DFT results

Calculations on beta-WP₂ (010) (5.6 Å film) with DFT-PBE yield a work function of 5.01 eV.
With RPBE, we obtain for L21 MnAu₂Al (110) (9.0 Å film) a work function of 4.46 eV.
Calculations on a (111) thin film of Ir₂P (about 10 Å thick, with Rh for the outermost Ir) with optB88-vdW yield a work function of 4.85 eV.
Calculations on PtCuAl₄ (112̄0) (space group No. 166) (6.2 Å film) with optB88-vdW yield a work function of 4.74 eV.